Computed values

- Bi₃InS₆ (bismuth indium sulfide) [P2₁/m], (010) surface, 6.0 Å film: r2SCAN ionization potential 5.8 eV
- CaMgAgGa intermetallic [F-43m], cadmium on the silver site (Cd_Ag), 1 in 8: r²SCAN+SOC (remark: doubtful: it includes the strain energy of another functional's geometry) ΔE_sub -0.1 eV